Calculated properties

Compound	Symmetry	Method	Result
Sr2TiVN4	P4/nmm	PBEsol+DMFT at 600 K, paramagnetic	correlation-induced mass enhancement calculated with DMFT 3.53; DMFT-calculated electronic heat capacity coefficient per f.u. 31.4 mJ/(mol K²); maximum instantaneous local moment along a single axis (DMFT) 1.70 μ_B; maximum persistent local moment μ_loc (one Cartesian component, paramagnetic DMFT) 0.85 μ_B; DMFT gap in the paramagnetic phase 0.0 eV
Cu6MgO8	Fm-3m	PBEsol+DMFT at 600 K, paramagnetic	correlation-induced mass enhancement calculated with DMFT 2.74; DMFT-calculated electronic heat capacity coefficient per f.u. 43.1 mJ/(mol K²); maximum instantaneous local moment along a single axis (DMFT) 0.87 μ_B; maximum persistent local moment μ_loc (one Cartesian component, paramagnetic DMFT) 0.36 μ_B; DMFT gap in the paramagnetic phase 0.0 eV
TiZrN2	P4/mmm	PBEsol+DMFT at 600 K, paramagnetic	correlation-induced mass enhancement calculated with DMFT 1.20; DMFT-calculated electronic heat capacity coefficient per f.u. 4.8 mJ/(mol K²); maximum instantaneous local moment along a single axis (DMFT) 1.45 μ_B; maximum persistent local moment μ_loc (one Cartesian component, paramagnetic DMFT) 0.16 μ_B; DMFT gap in the paramagnetic phase 0.0 eV
Nb5LaBa2O15	P4/mbm	PBEsol+DMFT at 600 K, paramagnetic	correlation-induced mass enhancement calculated with DMFT 1.15; DMFT-calculated electronic heat capacity coefficient per f.u. 13.2 mJ/(mol K²); maximum instantaneous local moment along a single axis (DMFT) 1.40 μ_B; maximum persistent local moment μ_loc (one Cartesian component, paramagnetic DMFT) 0.12 μ_B; DMFT gap in the paramagnetic phase 0.0 eV
ScCu3O6	Cmmm	PBEsol+DMFT at 600 K, paramagnetic	correlation-induced mass enhancement calculated with DMFT 1.60; DMFT-calculated electronic heat capacity coefficient per f.u. 29.7 mJ/(mol K²); maximum instantaneous local moment along a single axis (DMFT) 1.02 μ_B; maximum persistent local moment μ_loc (one Cartesian component, paramagnetic DMFT) 0.40 μ_B; Eg (DMFT, paramagnetic) 0.0 eV
AgCa3O4	Pm-3m	r²SCAN+DMFT at 600 K, paramagnetic	correlation-induced mass enhancement calculated with DMFT 1.03; DMFT-calculated electronic heat capacity coefficient per f.u. 3.1 mJ/(mol K²); maximum instantaneous local moment along a single axis (DMFT) 0.52 μ_B; maximum persistent local moment μ_loc (one Cartesian component, paramagnetic DMFT) 0.03 μ_B; Eg (DMFT, paramagnetic) 0.0 eV
LiNb2O4	Pnnm	PBEsol+DMFT at 600 K, paramagnetic	correlation-induced mass enhancement calculated with DMFT 1.19; DMFT-calculated electronic heat capacity coefficient per f.u. 10.7 mJ/(mol K²); maximum instantaneous local moment along a single axis (DMFT) 1.52 μ_B; maximum persistent local moment μ_loc (one Cartesian component, paramagnetic DMFT) 0.20 μ_B; DMFT gap in the paramagnetic phase 0.0 eV